When Y2Ir2In3 (No. 12) is calculated with r²SCAN, the shear modulus is 42.6 GPa, the Young's modulus is 113 GPa, the Poisson ratio is 0.32, the density is 9.91 g/cm³, the hydrostatic bulk modulus is 105 GPa and the universal anisotropy index is 0.50.